{"compound": "InRhNbLi", "space_group": "F4̄3m", "system": "on the lattice of LiNbRhAl", "method": "GGA-PBEsol", "bulk modulus K [GPa]": 223}
{"compound": "As₃N₅", "space_group": "C2/c", "method": "GGA-PBEsol", "bulk modulus K [GPa]": 86}
{"compound": "TiPtGe", "space_group": "P21/m", "method": "GGA-PBEsol", "bulk modulus K [GPa]": 169}
{"compound": "Al₂Cu₂AgRh₃", "space_group": "Pmmm", "method": "HSE", "bulk modulus K [GPa]": 178}
{"compound": "NiLaO₆I", "space_group": "P312", "method": "GGA-PBEsol", "bulk modulus K [GPa]": 134}
{"compound": "HgCd₃Se₄", "space_group": "R3m", "method": "Stillinger-Weber (force field)", "bulk modulus K [GPa]": 53}
{"compound": "NS2", "space_group": "Im-3", "method": "rev-vdW-DF2", "bulk modulus K [GPa]": 15}
{"compound": "CuAg₂Co", "space_group": "P4/mmm", "system": "on the lattice of CoPt2Cu", "method": "SevenNet-0 (machine-learned potential)", "bulk modulus K [GPa]": 134}
{"compound": "HgPb₃Te₄", "space_group": "P1", "system": "P1 order with 46% unlike pairs", "method": "GFN1-xTB (tight binding)", "remark": "doubtful", "bulk modulus K [GPa]": 86}
{"compound": "AlSc₄SiNO₈", "space_group": "P2₁/c", "method": "GGA-PBEsol", "bulk modulus K [GPa]": 158}
{"compound": "Al₄Ga₂CdLa", "space_group": "P4/mmm", "method": "GGA-PBEsol", "bulk modulus K [GPa]": 72}
{"compound": "Al₃CuIr₄", "space_group": "Pmmm", "method": "GGA-PBEsol", "bulk modulus K [GPa]": 251}
{"compound": "Pb₂KRbAs₂", "space_group": "P3m1", "method": "PET-MAD-S 1.6 (machine-learned potential)", "bulk modulus K [GPa]": 24}
{"compound": "WO3", "space_group": "R-3c", "method": "PET-MAD-S 1.6 (machine-learned potential)", "bulk modulus K [GPa]": 51, "lab value": "WO3 (P21/c): bulk modulus 27 GPa"}
{"compound": "Ga₄ZnPd₃Sr₂", "space_group": "P4̄m2", "method": "PET-OMat-S (machine-learned potential)", "bulk modulus K [GPa]": 70}
{"compound": "SnSc₂CdO₆", "space_group": "R3", "method": "SevenNet-l3i5 (machine-learned potential)", "bulk modulus K [GPa]": 154}